Within r²SCAN+rVV10 with HSE06 band edges, Cu on Pb's site in galena (PbS) (Fm-3m) (with the pure elements as reservoirs) (remark: not checked against measurements) is found to have a midgap formation energy of 1.24 eV and a most stable charge state with the Fermi level at midgap of -1 e.

Au_i in cubic La2O3 (with the pure elements as reservoirs) was studied in rev-vdW-DF2 with HSE06 band edges (remark: a lower state may be missing; not checked against measurements), where its midgap formation energy equals 2.98 eV and its most stable charge state with the Fermi level at midgap equals 1 e.

Within HSE06 hybrid DFT, Ag_Al in GaAl7N8 (No. 8) (an ordered alloy, on the 2a site with 4 N neighbours at a mean 1.90 Å, with the pure elements as reservoirs) (remark: not checked against measurements) is found to have a midgap formation energy of 7.37 eV, a most stable charge state with the Fermi level at midgap of -2 e, a formation energy at the VBM for charge state +1 of 7.70 eV, a formation energy at the VBM for charge state 0 of 8.57 eV, a formation energy at the VBM for charge state -1 of 10.20 eV and a formation energy at the VBM for charge state -2 of 12.60 eV.

Within r²SCAN+rVV10 with HSE06 band edges, In_Mg in MgZnSe2 (No. 115) (an ordered alloy, with the pure elements as reservoirs) (remark: not checked against measurements) is found to have a midgap formation energy of 1.44 eV and a most stable charge state with the Fermi level at midgap of 1 e.

Within HSE06 hybrid DFT, interstitial Si in InAl3As4 (P-43m) (an ordered alloy, with the pure elements as reservoirs) (remark: a lower state may be missing; not checked against measurements) is found to have a midgap formation energy of 3.81 eV, a most stable charge state with the Fermi level at midgap of 0.00 e, a formation energy at the VBM for charge state +2 of 1.83 eV, a formation energy at the VBM for charge state 0 of 3.81 eV and a formation energy at the VBM for charge state -2 of 7.65 eV.

Fe_i in hafnon (HfSiO4) (with the pure elements as reservoirs) was studied in HSE06 hybrid DFT (remark: a lower state may be missing; a hybrid suits this metal reservoir poorly; not checked against measurements), where its midgap formation energy equals 3.17 eV, its most stable charge state with the Fermi level at midgap equals 2 e, its formation energy at the VBM for charge state +3 equals -5.58 eV, its formation energy at the VBM for charge state +2 equals -4.08 eV, its formation energy at the VBM for charge state +1 equals -0.25 eV and its formation energy at the VBM for charge state 0 equals 5.34 eV.

Ca_Hf in HfZrO4 (No. 4) (an ordered alloy, with the pure elements as reservoirs) was studied in HSE06 hybrid DFT (remark: a hybrid suits this metal reservoir poorly; not checked against measurements), where its midgap formation energy equals 3.33 eV, its most stable charge state with the Fermi level at midgap equals -2 e, its formation energy at the VBM for charge state 0 equals 6.82 eV and its formation energy at the VBM for charge state -2 equals 9.07 eV.

Sn_Ge in Ge4SeS3 (No. 2) (an ordered alloy, on the 2i site with 3 S neighbours at a mean 2.44 Å, with the pure elements as reservoirs) was studied in r²SCAN+rVV10 with HSE06 band edges (remark: not checked against measurements), where its midgap formation energy equals -0.48 eV and its most stable charge state with the Fermi level at midgap equals 0.00 e.

Ba_Sc in cubic Sc2O3 (on the 8a site with 6 O neighbours at a mean 2.12 Å, with the pure elements as reservoirs) was studied in rev-vdW-DF2 with HSE06 band edges (remark: not converged with the cell's size; not checked against measurements), where its midgap formation energy equals 4.70 eV and its most stable charge state with the Fermi level at midgap equals -1 e.

Within r²SCAN with HSE06 band edges, K_B in Al7BN8 (No. 8) (an ordered alloy, with the pure elements as reservoirs) (remark: not converged with the cell's size; not checked against measurements) is found to have a midgap formation energy of 3.31 eV and a most stable charge state with the Fermi level at midgap of -2 e.

Within r²SCAN+rVV10 with HSE06 band edges, Co_Al in Al2SbAs (No. 115) (an ordered alloy, with the pure elements as reservoirs) (remark: not checked against measurements) is found to have a midgap formation energy of 1.83 eV and a most stable charge state with the Fermi level at midgap of -1 e.

Within r²SCAN with HSE06 band edges, Er_Zn in MgZn3Se4 (No. 215) (an ordered alloy, with the pure elements as reservoirs) (remark: the guest's 4f shell is frozen; not checked against measurements) is found to have a midgap formation energy of -2.04 eV and a most stable charge state with the Fermi level at midgap of 1 e.

Within r²SCAN with HSE06 band edges, interstitial Au in Zn2SnO4 (P4122) (with the pure elements as reservoirs) (remark: a lower state may be missing; not checked against measurements) is found to have a midgap formation energy of 3.02 eV and a most stable charge state with the Fermi level at midgap of 1 e.

Gd_Al in InAl3P4 (No. 215) (an ordered alloy, with the pure elements as reservoirs) was studied in HSE06 hybrid DFT (remark: the guest's 4f shell is frozen; not checked against measurements), where its midgap formation energy equals -0.15 eV, its most stable charge state with the Fermi level at midgap equals 0.00 e and its formation energy at the VBM for charge state 0 equals -0.15 eV.

K_Cd in Mg3CdTe4 (No. 215) (an ordered alloy, with the pure elements as reservoirs) was studied in HSE06 hybrid DFT (remark: a lower state may be missing; not checked against measurements), where its midgap formation energy equals 0.43 eV, its most stable charge state with the Fermi level at midgap equals -1 e, its formation energy at the VBM for charge state +1 equals 1.21 eV and its formation energy at the VBM for charge state -1 equals 1.80 eV.

S_Se in rock salt PbSe (with the pure elements as reservoirs) was studied in rev-vdW-DF2 with HSE06 band edges (remark: not checked against measurements), where its midgap formation energy equals -0.01 eV and its most stable charge state with the Fermi level at midgap equals 0.00 e.

Pd_i in CdTe (with the pure elements as reservoirs) was studied in r²SCAN+rVV10 with HSE06 band edges (remark: a lower state may be missing; not checked against measurements), where its midgap formation energy equals 0.75 eV and its most stable charge state with the Fermi level at midgap equals 0.00 e.

Within rev-vdW-DF2 with HSE06 band edges, Pb_Ge in alpha-quartz GeO2 (No. 152) (with the pure elements as reservoirs) (remark: not converged with the cell's size; not checked against measurements) is found to have a midgap formation energy of 3.28 eV and a most stable charge state with the Fermi level at midgap of 0.00 e.

Within r²SCAN with HSE06 band edges, Pt_i in InN (with the pure elements as reservoirs) (remark: an unsure finite-size correction; a lower state may be missing; not checked against measurements) is found to have a midgap formation energy of 3.10 eV and a most stable charge state with the Fermi level at midgap of 2 e.

Within HSE06 hybrid DFT, Cu_In in InAlP2 (No. 115) (with the pure elements as reservoirs) (remark: not checked against measurements) is found to have a midgap formation energy of 1.59 eV, a most stable charge state with the Fermi level at midgap of -2 e, a formation energy at the VBM for charge state 0 of 2.43 eV, a formation energy at the VBM for charge state -1 of 2.82 eV and a formation energy at the VBM for charge state -2 of 3.86 eV.

Within rev-vdW-DF2 with HSE06 band edges, Ru_i in α-Bi2Te3 (with the pure elements as reservoirs) (remark: a lower state may be missing; not checked against measurements) is found to have a midgap formation energy of 1.65 eV and a most stable charge state with the Fermi level at midgap of 2 e.

Within r²SCAN+rVV10 with HSE06 band edges, interstitial Li in orthorhombic Sb2Se3 (Pnma) (with the pure elements as reservoirs) (remark: a lower state may be missing; not checked against measurements) is found to have a midgap formation energy of -1.58 eV and a most stable charge state with the Fermi level at midgap of 1 e.

Within r²SCAN with HSE06 band edges, Au on Ti's site in rhombohedral BaTiO3 (R3m) (with the pure elements as reservoirs) (remark: not checked against measurements) is found to have a midgap formation energy of 11.11 eV and a most stable charge state with the Fermi level at midgap of -1 e.

Within r²SCAN with HSE06 band edges, K on Be's site in wurtzite BeO (P63mc) (with the pure elements as reservoirs) (remark: not converged with the cell's size; not checked against measurements) is found to have a midgap formation energy of 7.55 eV and a most stable charge state with the Fermi level at midgap of -1 e.

Within r²SCAN+rVV10 with HSE06 band edges, Ni_As in alpha-As2Se3 (on the 4e site with 3 Se neighbours at a mean 2.42 Å, in the growth that favours it most, with chemical potentials relative to the elements of -0.76 eV for Ni and -0.11 eV for As) (remark: not checked against measurements) is found to have a midgap formation energy of 1.27 eV.

Within HSE06 hybrid DFT, Pt_Cd in wurtzite CdSe (No. 186) (with the pure elements as reservoirs) (remark: a hybrid suits this metal reservoir poorly; not checked against measurements) is found to have a midgap formation energy of 2.58 eV, a most stable charge state with the Fermi level at midgap of 0.00 e, a formation energy at the VBM for charge state +1 of 2.03 eV, a formation energy at the VBM for charge state 0 of 2.58 eV and a formation energy at the VBM for charge state -1 of 4.02 eV.

Within HSE06 hybrid DFT, K_Al in Al4Sb3As (No. 215) (an ordered alloy, with the pure elements as reservoirs) (remark: not checked against measurements) is found to have a midgap formation energy of 2.69 eV, a most stable charge state with the Fermi level at midgap of -1 e, a formation energy at the VBM for charge state 0 of 2.96 eV, a formation energy at the VBM for charge state -1 of 3.40 eV and a formation energy at the VBM for charge state -2 of 4.20 eV.

Fe_Nb in ferroelectric LiNbO3 (No. 161) (with the pure elements as reservoirs) was studied in rev-vdW-DF2 with HSE06 band edges (remark: not checked against measurements), where its midgap formation energy equals 6.83 eV and its most stable charge state with the Fermi level at midgap equals -1 e.

Pd_i in Si2CN4 (No. 41) (with the pure elements as reservoirs) was studied in HSE06 hybrid DFT (remark: a lower state may be missing; a hybrid suits this metal reservoir poorly; not checked against measurements), where its midgap formation energy equals 2.23 eV, its most stable charge state with the Fermi level at midgap equals 0.00 e, its formation energy at the VBM for charge state +2 equals -1.03 eV, its formation energy at the VBM for charge state +1 equals -0.15 eV, its formation energy at the VBM for charge state 0 equals 2.23 eV and its formation energy at the VBM for charge state -1 equals 6.48 eV.

Within rev-vdW-DF2 with HSE06 band edges, Ni_i in rhombohedral LaAlO3 (with the pure elements as reservoirs) (remark: a lower state may be missing; not checked against measurements) is found to have a midgap formation energy of 4.52 eV and a most stable charge state with the Fermi level at midgap of 1 e.

Ba_Al in Al8SbAs7 (No. 216) (an ordered alloy, on the 16e site with 4 As neighbours at a mean 2.48 Å, with the pure elements as reservoirs) was studied in HSE06 hybrid DFT (remark: not checked against measurements), where its midgap formation energy equals 1.52 eV, its most stable charge state with the Fermi level at midgap equals -1 e, its formation energy at the VBM for charge state 0 equals 1.66 eV and its formation energy at the VBM for charge state -1 equals 2.35 eV.

Interstitial Cl in BiSbTe3 (P2/m) (an ordered alloy, with the pure elements as reservoirs) was studied in r²SCAN+rVV10 with HSE06 band edges (remark: an unsure finite-size correction; a lower state may be missing; not converged with the cell's size; not checked against measurements), where its midgap formation energy equals 0.17 eV and its most stable charge state with the Fermi level at midgap equals -1 e.